{"formula": "bare bixbyite Y2O3(111)", "case": "surface Y atom (bonded to 5 O, and to 2 F of the adsorbate; 0.8 Å below the adsorbate-free surface's top heavy atom) beside reacted MoF6 (split into F5Mo (on O and Y) and F (on Y)), coverage 0.52 per nm²", "xc": "r²SCAN ΔSCF on r²SCAN+rVV10 geometries", "remark": "its lab check passed, but had no case like this; other products may be lower; less sure for a transition metal in a compound", "core-level Y 3d5/2 binding-energy shift (relative to the substrate's own line) [eV]": 0.43, "initial-state part of the Y 3d5/2 shift (relative to the substrate's own line) [eV]": 0.31, "final-state (screening) part of the Y 3d5/2 shift (relative to the substrate's own line) [eV]": 0.12}